Calculated properties

crystal & symmetry & case & theory & lattice constant a [Å] & lattice constant c [Å] & mean distance from the doped site to its 6 nearest neighbours [Å] & change in volume per atom [%] \\
\hline
TiMoSe4 & P-6m2 & Bi substituting for Mo, 1 in 4 & PBE+D3(BJ) & 3.474 & 12.27 & 2.786 & 5.391 \\